Simulation summary

Compound & System & Method & Remark & O 1s binding energy shift without final-state effects, relative to the O average in the defect-free film [eV] & O 1s binding energy shift in the initial-state approximation, relative to the same atom without the defect [eV] \\
\hline
InGaZnO₄ in the amorphous state & O atom (bonded to 1 In and 2 Ga; 2.91 Å from the defect) at interstitial H (charge -1; as H on metal; nearest metals In at 1.8 Å, In at 2.0 Å, Ga at 3.0 Å, Ga at 3.0 Å and In at 3.1 Å) & DFT-r2SCAN & not checked against measurements; a learned potential made the glass; usually not the lowest form at this charge; includes a lasting rearrangement of the glass; without the cell's charged background, about 0.2 eV higher per unit of positive charge; with the core hole its sign may differ & -0.22 & -0.26 \\